Computed values

[HSE] N dangling bond (two Si back-bonds) carrying added H in the interface region of Si₃N₄ on polar Al₀.₂₅Ga₀.₇₅N, 2.8 Å into amorphous Si₃N₄ from interface 1 (metal-polar Al₀.₂₅Ga₀.₇₅N(0001)/Si₃N₄) (remark: one site in one model; a lower structure may be missing; the defect moves or rebonds away from this site; not checked against measurements): H dissociation energy to an interstitial site 5.7 Å into a-Si₃N₄, EF at the Al₀.₂₅Ga₀.₇₅N CBM (positive if bound) = -0.61 eV